ωB97M-V/SMD//B3LYP-D4 with no outer waters predicts that the aqueous [Ga(H3SiO4)(OH)(H2O)4]⁺ ion (octahedral, singlet, ligand bound by 1 O, protonated at O ×3; ligand, in any protonation state: silicate) has a Ga–O(ligand) Wiberg bond index of 0.56, a Wiberg index W_Ga–OH of 0.66, a smallest Ga–O(water) Wiberg bond index (WBI) of 0.32 and a maximum Ga–OH₂ Wiberg bond index of 0.33.